AlGa$_{3}$N$_{4}$ (010) [Cm] [wurtzite (11-20)]/FeS$_{2}$ (100) [Pa$\bar{3}$] heterointerface | r2SCAN+rVV10 with HSE06 band edges | valence band offset ΔE$_{v}$ (positive if lower in FeS$_{2}$) -0.27 eV | conduction band offset ΔE$_{c}$ (positive if lower in FeS$_{2}$) 1.23 eV
AgInSe$_{2}$ (103) [I$\bar{4}$2d]/AgGaTe$_{2}$ (103) [I$\bar{4}$2d] heterointerface, lattice match 3 | r2SCAN+rVV10 with dielectric-dependent hybrid r2SCAN band edges (remark: not checked against measurements) | valence band offset ΔE$_{v}$ (positive if lower in AgGaTe$_{2}$) -0.54 eV | conduction band offset ΔE$_{c}$ (positive if lower in AgGaTe$_{2}$) -0.65 eV
AlInP$_{2}$ (112) [P$\bar{4}$m2] [zincblende (110)]/Ga$_{2}$AsP (100) [P$\bar{4}$m2] [zincblende (110)] heterointerface, lattice match 3 | r2SCAN+rVV10 (remark: not checked against measurements) | valence band offset ΔE$_{v}$ (positive if lower in Ga$_{2}$AsP) -0.38 eV | conduction band offset ΔE$_{c}$ (positive if lower in Ga$_{2}$AsP) 0.04 eV
AlGa$_{3}$N$_{4}$ (010) [Cm] [wurtzite (11-20)]/BaPdS$_{2}$ (010) [Cmcm] heterointerface | r2SCAN+rVV10 with HSE06 band edges | valence band offset ΔE$_{v}$ (positive if lower in BaPdS$_{2}$) -1.01 eV | conduction band offset ΔE$_{c}$ (positive if lower in BaPdS$_{2}$) 1.52 eV